DFT results

GeBi2STe3 in R3m was studied in r2SCAN meta-GGA (remark: doubtful: it includes the strain energy of another functional's geometry), where its ΔEf equals -0.23 eV per atom.
Bi3S3O2 in I4/mmm (biaxial ε∥ = +2.4%, (001) plane) was studied in r2SCAN+D3(BJ), where its ε⊥ (normal to the (001) plane) equals -1.692 %.